Calculated properties

ordered Cd0.25Hg0.5Zn0.25S (I-42m, #121) / SevenNet-0 (machine-learned potential) / incompressibility 53 GPa
Pt2PdNi3 (P3m1, #156) / DFT-PBEsol / incompressibility 237 GPa
Na3LiNpO5 (Cm, #8) / MACE-MPA-0 (machine-learned potential) / incompressibility 50 GPa
Na2Sc2Ti3SnO12 (R3, #146) / MACE-MPA-0 (machine-learned potential) / incompressibility 125 GPa
La8Co3Pd (R-3m) / MACE-MPA-0 (machine-learned potential) / incompressibility 30 GPa
Zn4Sn4PNAs6 (P1) / PET-OMat-S (machine-learned potential) / incompressibility 58 GPa
BaIrGa2 (R-3m, #166) / DFT-PBEsol / incompressibility 74 GPa
In4Se3S (P3m1) / rev-vdW-DF2 / incompressibility 26 GPa
Hf3Pt2PdZnIn2 (Amm2, #38) / DFT-PBEsol / incompressibility 157 GPa
ordered BeSn0.5Si0.5As2 (I-4, #82) / PET-OMat-S (machine-learned potential) / incompressibility 67 GPa
Rb2KOCl (Cmcm, #63) / DFT-PBEsol / incompressibility 19 GPa
LaCmCl6 (P-6, #174) / DFT-PBEsol / incompressibility 39 GPa
Al5InAs6 (P31m) / DFT-r2SCAN / incompressibility 73 GPa
NiAu4Ag (P4/mmm, #123) / EAM (force field) / incompressibility 145 GPa
HfTaGe (Pnma) / MACE-MPA-0 (machine-learned potential) / incompressibility 182 GPa
FeBi2F8 (C2/m, #12) / SevenNet-l3i5 (machine-learned potential) / incompressibility 66 GPa
Y7Ni2TeSe (Imm2, #44) / PET-OMat-S (machine-learned potential) / incompressibility 60 GPa
V3W5 (P4/mmm, #123) / DFT-PBEsol / incompressibility 277 GPa
In6HgTe4 (P-1, #2) / DFT-PBEsol / incompressibility 36 GPa
ScIn2Ga4AlAs8 (Pm, #6) / PET-OMat-S (machine-learned potential) / incompressibility 55 GPa
BaTi4S8 (R-3m, #166) / DFT-HSE06 / incompressibility 45 GPa
Cu2ZrS3 (P2_1/m, #11) / MACE-MPA-0+D3(BJ) (machine-learned potential) (remark: doubtful: the cell is unstable against strain in DFT) / incompressibility 61 GPa
Pt2B (Pnnm, #58) / PET-OMat-S (machine-learned potential) / incompressibility 226 GPa
TaAg4 (I4/m) / DFT-PBEsol / incompressibility 150 GPa